Simulation summary

VCr3 (space group Fm-3m) / r2SCAN / small-sphere absorption in water over the 400–700 nm range: 6.9 μm²/μm³ / small-sphere absorption in water over the 700–1350 nm range: 5.5 μm²/μm³
Co2Ir3 (space group R-3m, No. 166) / r2SCAN / small-sphere absorption in water over the 400–700 nm range: 9.6 μm²/μm³ / small-sphere absorption in water over the 700–1350 nm range: 1.9 μm²/μm³
MgZrZnIn (space group Pmmm, No. 47) / r2SCAN / small-sphere absorption in water over the 400–700 nm range: 14 μm²/μm³ / small-sphere absorption in water over the 700–1350 nm range: 6.8 μm²/μm³
Y4BTe3 (space group Cmmm) / r2SCAN+rVV10 / small-sphere absorption in water over the 400–700 nm range: 13 μm²/μm³ / small-sphere absorption in water over the 700–1350 nm range: 8.3 μm²/μm³